Calculations on MnFe4Ru [F-43m] with r²SCAN yield an unscreened free-carrier plasma energy ħω_p of 3.37 eV, a total solar absorptance of an opaque surface of 37 %, a T_lum (film thickness 10 nm) of 16 % and a mean interband ε″ (800–2500 nm) of 59. Calculations on tetragonal Al₄Zn₃CuLa₂ [P4̄m2] with r²SCAN yield a La 5d contribution to N(E_F) in states per eV per La atom of 0.73, a La 4f contribution to N(E_F) in states per eV per La atom of 0.070, a Cu 3d contribution to N(E_F) in states per eV per Cu atom of 0.11, a Zn 3d contribution to N(E_F) in states per eV per Zn atom of 0.013 and an Al 3p contribution to N(E_F) in states per eV per Al atom of 0.31. With r²SCAN, we obtain for tetragonal Rh₅NiMg₄ [P4/mmm] a real part of the dielectric function at 633 nm of -7.3 and an ε_2 at 633 nm of 17. Calculations on the 121Sb Mössbauer spectrum of orthorhombic Au₂CsSbSe₄ [I222] with r2SCAN+rVV10 yield a Sb isomer shift δ (vs. InSb) of 0.41 mm/s, a Mössbauer quadrupole coupling of antimony of -0.88 mm/s, an electric field gradient (EFG) V_zz at antimony nuclei of 2.00 ×10²¹ V/m² and a Sb quadrupolar asymmetry parameter η_Q of 0.31. Calculations on triclinic C₁₈H₂₈Br₂O₂ [P1̄] with r2SCAN+rVV10 yield an effective electron mass at 9° to the c direction of 3.2 m_0 and an electron effective mass at 16° from the normal to the bc plane of 13 m_0. Calculations on BaAu4In2Ga [R-3m] with r²SCAN yield an elastic tensor component C11 of 88.6 GPa, an elastic tensor component C12 of 63.1 GPa, an elastic tensor component C13 of 43.5 GPa, an elastic tensor component C33 of 76.4 GPa, an elastic tensor component C44 of 5.4 GPa and an elastic tensor component C14 of -1.5 GPa. Calculations on tetragonal Pd₅Hf₃ [P4/mmm] with r²SCAN yield an imaginary part of the interband dielectric function at 0.5 eV of 48, an imaginary part of the interband dielectric function at 0.75 eV of 49, an imaginary part of the interband dielectric function at 1 eV of 21, an imaginary part of the interband dielectric function at 1.25 eV of 13, an imaginary part of the interband dielectric function at 1.5 eV of 7.4 and an imaginary part of the interband dielectric function at 2 eV of 7.9. With r²SCAN, we obtain for tetragonal ordered Hf₀.₅Ti₀.₅Ga [I4₁md] an abs(m_spin) on Ti (SOC) of 0.50 μ_B. Calculations on tetragonal LaLiSbH [P4/nmm] with r²SCAN yield a volume per atom of 20.2 Å³/atom. Calculations on cubic Al₃FeCa [Pm3̄m] with r²SCAN yield a Ca 3d contribution to N(E_F) in states per eV per Ca atom of 0.22, a Fe 3d contribution to N(E_F) in states per eV per Fe atom of 0.42 and an Al 3p contribution to N(E_F) in states per eV per Al atom of 0.13. Calculations on triclinic Al₂Fe₃Si₃ [P1̄] with r2SCAN shifted to the HSE06 gap yield a theoretical absorption onset relative to the band gap of 0.21 eV, an absorption threshold for vertical transitions at α = 10 μm⁻¹ of 1.53 eV, a direct absorption coefficient at 589 nm of 33 per μm and an ideal solar cell efficiency for a 0.5 μm thick absorber with direct absorption only of 25.7 %. Calculations on CaPu2Se4 [I-42d] with r²SCAN yield a volume per atom of 24.8 Å³/atom. Calculations on orthorhombic Ni₆CoV₂ [Fmmm] with r2SCAN + SOC yield a magnetocrystalline anisotropy constant of 0.12 MJ/m³ and a magnetocrystalline anisotropy (MCA) of 0.024 meV per magnetic atom. Calculations on cubic RuCaBa₂O₆ [Fm3̄m] with r²SCAN yield an avg. spin mag. moment per Ru (own + induced) of 1.98 μ_B. With r2SCAN+rVV10, we obtain for TlLuTe2 [R-3m] a number of 6s electrons per thallium atom in filled states of 1.9, an occupied Tl 6s band centre relative to the VBM of -5.62 eV, a number of 6p electrons per thallium atom in filled states of 1.0, a number of 5d electrons per lutetium atom in filled states of 1.9, a number of 4f electrons per lutetium atom in filled states of 14 and an occupied Lu 4f band centre relative to the VBM of -5.94 eV. Calculations on Zn7Ga [I4/mmm] with r²SCAN yield a Zn 3d contribution to N(E_F) in states per eV per Zn atom of 0.009, a Ga 4s contribution to N(E_F) in states per eV per Ga atom of 0.068 and a Ga 4p contribution to N(E_F) in states per eV per Ga atom of 0.36.